formula; space group; system; theory; remark; result; observed
lithium indium telluride (LiInTe2); P3m1; (11-20) slab, 6.8 Å thick layer; DFT (LDA); -; electron affinity 4.28 eV; -
HgZn3S4; Pm; V_Zn× center (site 3 of 3), biaxially strained by +2% in (010) (hexagonal {11-20}), supercell of 32 atoms, referenced to the elemental phases; SevenNet-0 (machine-learned potential); -; ΔE_f 2.86 eV; -
rock-salt hafnium nitride; -; (001) slab, 13.5 Å thick layer; DFT-r2SCAN; -; surface energy 1.62 J m-2; -
2H-niobium disulfide; -; two-dimensional (2D) nanosheet, 2L; optB88-vdW; -; workfunction 6.39 eV; -
Fe3Al; Fm-3m; (110) surface, 6.1 Å film; DFT (LDA); -; "electronic density of states near the Fermi level (within about 0.2 eV) 1.105 states/eV per atom; spin polarization ratio near the Fermi energy -47.79 %; max. atomic spin moment m_s 2.347 Bohr magnetons"; -
Cs2Na2SiO4; P-1; -; MACE-MPA-0 (machine-learned potential); -; "shear modulus (VRH average) 9.31 GPa; Hill Young's modulus E_H 25.41 GPa; max. Γ phonon freq. (computed cell) 874.2 1/cm; polycrystalline Poisson's ratio ν (Hill average) 0.364; longitudinal wave velocity of the polycrystalline aggregate 3.367 km s⁻¹; v_t (polycrystal) 1.556 km s⁻¹"; -
AlBN2; P3m1; V_B× center (site 2 of 2), biaxially strained by -2% in the (0001) plane (ordered-cell indices), supercell of 32 atoms; PBEsol+D3(BJ); -; "computed maximum bandgap in the neighbourhood of the Fermi energy 2.505 eV; computed electronic gap between occupied and empty levels 0.000 eV"; -
Ba3In2O6; I4/mmm; F_O center (next to 1 In), x_F = 8.33%; DFT-PBEsol; -; "lattice parameter a 4.250 Å; c 20.97 Å; ⟨d_NN⟩ at the dopant site 2.333 Å; relative change in volume per atom 0.804 %"; -
Te6O11Br2; Cmcm; -; r2SCAN+rVV10; -; "computed maximum bandgap in the neighbourhood of the Fermi energy 3.069 eV; computed electronic gap between occupied and empty levels 3.069 eV"; -
Sb6SSe2Te6; Cm; two-dimensional (2D) nanosheet, 2L; HSE06@PBE; doubtful; electron affinity 3.84 eV; -
MgZnSiGeO6; R3; Cd_Mg center, on 1 of 4 sublattice sites; DFT-PBE; -; "lattice parameter a 4.938 Å; c 14.10 Å; avg. dopant–NN distance (6 neighbors) 2.265 Å; relative change in volume per atom 2.585 %"; -
CaGaGe; P6_3/mmc; Si_Ge center, on 1 of 12 sublattice sites; DFT-PBE; doubtful: it includes the strain energy of another functional's geometry; energy of substitution 0.26 eV; -
α-cristobalite SiO2; P41212; (001) surface, 8.9 Å film; DFT-PBE; -; surface energy 1.91 J m-2; SiO2 (phase not stated): mean surface energy = 0.287 J/m² (surface free energy in vacuo)
Ba2LaTaO6; R-3; N_O center, x_N = 8.33%; HSE06@PBE; -; "computed maximum bandgap in the neighbourhood of the Fermi energy 1.954 eV; computed electronic gap between occupied and empty levels 1.757 eV; total spin magnetic moment of the cell 1 Bohr magnetons; max. atomic spin moment m_s 0.263 Bohr magnetons"; -
Na4MgTe2Cl2; I4/mmm; (100) slab, 11.8 Å thick layer; DFT-PBE; -; surface energy 0.12 J m-2; -
B20 AlPt; P2_13; -; DFT-PBEsol; doubtful; electronic density of states near the Fermi level (within about 0.4 eV) 0.166 states/eV per atom; -